Computed values

* Co₈S₉Cl₆₀ in C2, anion: Cl: r²SCAN hydrolysis energy (forming HCl) -1.30 eV per H₂O